DFT results

PET-MAD-S 1.6 (machine-learned potential) gives the point defect Na(Zr) (site 1 of 2) in ordered Hf0.5Zr0.375Ti0.125 [Pmn2_1, #31] (1 in every 12 substituted) a substitution energy of 1.87 eV.
r²SCAN gives a (010) thin film of Mn2Ag2AlS6 (around 10 Å in thickness, indices relative to the ordered structure's axes, outermost S exchanged for Se) a largest spin moment on one atom of 3.285 μB.
PBEsol predicts that Ti2Ni2AlBi (110) [I-42d, #122] (film thickness 8.3 Å) has a work function of 4.10 eV.
HISS+SOC predicts that CaBi2O4 (010) [Fdd2, #43] (film thickness 11.9 Å) has a theoretical smallest direct gap of 3.415 eV.